With r²SCAN, we obtain for the (111) surface of Sr2AgCuO4 in P4/mmm (ending in O over Sr2AgCuO2) an isotropic surface stress f (tensile positive) of 1.1 N/m.
Calculations on a (100) slab of cobalt metaborate (CoB<sub>2</sub>O<sub>4</sub>) in C2/c, No. 15 (top layer B, then 2 O) with r²SCAN+U yield an isotropic surface stress f (tensile positive) of 1.6 N/m.
With r²SCAN, we obtain for a (110) slab of PdMnSb<sub>4</sub> in P2/m, No. 10 (top layer 2 Sb, then MnPd) an isotropic surface stress f (tensile positive) of -0.3 N/m.
Calculations on a (010) slab of ZnMgLa<sub>2</sub>Se<sub>5</sub> in Cmc2<sub>1</sub>, No. 36 (top layer Se, then Mg) with r²SCAN yield an isotropic surface stress f (tensile positive) of 2.0 N/m.
With r²SCAN, we obtain for a (001) slab of Au<sub>2</sub>Ti in I4/mmm, No. 139 (top layer Au, then Ti) an isotropic surface stress f (tensile positive) of 3.3 N/m.
With r²SCAN, we obtain for a (102) slab of V<sub>3</sub>SiC in Pnma, No. 62 (top layer Si, then V) an isotropic surface stress f (tensile positive) of 2.3 N/m.
Calculations on the (100) surface of CuIn2PSe2 in I-4m2 (ending in CuIn2PSe2 over CuIn2PSe2) with r²SCAN+rVV10 yield an isotropic surface stress f (tensile positive) of 0.5 N/m.
With r²SCAN+rVV10, we obtain for a (101) slab of In<sub>4</sub>P<sub>6</sub>S<sub>18</sub> in P2<sub>1</sub>/c, No. 14 (top layer 2 S (out of In<sub>2</sub>P<sub>2</sub>S<sub>6</sub>), then PS<sub>3</sub> (out of InP<sub>2</sub>S<sub>6</sub>), InPS<sub>3</sub> (out of InP<sub>2</sub>S<sub>6</sub>), In<sub>2</sub>P<sub>2</sub>S<sub>4</sub> (out of In<sub>2</sub>P<sub>2</sub>S<sub>6</sub>) and InP<sub>2</sub>S<sub>6</sub>) an isotropic surface stress f (tensile positive) of 0.0 N/m.
With r²SCAN, we obtain for the (101) surface of Ti6In2N in P4/mmm (ending in half a plane of Ti over TiIn) an isotropic surface stress f (tensile positive) of 1.8 N/m.
Calculations on a (001) slab of BiIn<sub>3</sub>Te in P2<sub>1</sub>/m, No. 11 (top layer In, then Te) with r²SCAN+rVV10 yield an isotropic surface stress f (tensile positive) of -0.2 N/m.
Calculations on a (0001) slab of Hf<sub>5</sub>S<sub>8</sub> in R-3m, No. 166 (top layer a half-occupied layer of Hf, then 4 S) with r²SCAN yield an isotropic surface stress f (tensile positive) of -0.7 N/m.
Calculations on a (130) slab of AlHf<sub>3</sub>N in Cmcm, No. 63 (top layer Al, then 3 Hf) with r²SCAN yield an isotropic surface stress f (tensile positive) of 2.1 N/m.